Computed values

PtMn3As (P-4m2) / GGA-PBEsol / DOS within ~0.4 eV of EF 0.765 states/eV per atom / largest atomic spin magnetic moment 3.280 μB
Rh3Ca2Sb (R-3m) / r²SCAN / phonon-induced electrical resistivity parallel to the basal plane at room temperature 42.60 micro-ohm cm / ρc (phonon-limited, 300 K) 24.83 micro-ohm cm / λe-ph 0.390 / electronic mean free path ℓ at room temperature 5.940 nm
Si3GeS4Se4 (Imm2) / rVV10 / enthalpy of formation -0.5 eV atom⁻¹
HfPt2Ga (P63/mmc), +1.5% biaxial strain in the (11-20) plane / HSE / calculated bandgap 0.0 eV
NaICl2 (C2/c) / GGA-PBEsol / volume per atom 30 Å3/atom
MgCd2STe2 (I-4m2) / LDA / hole effective mass (harmonic mean over directions) 0.278 m0
SrMgO2 (P4/mmm) / GGA-PBEsol / elastic Debye temperature θD 567.0 K
H5NF2 (Imm2) / RPA@r2SCAN / enthalpy of formation -1.1 eV atom⁻¹ [measured: H5NF2 (solid, Pmna): formation enthalpy -191.9 kcal/mol, or -1.04 eV/atom (single crystal, 298 K)]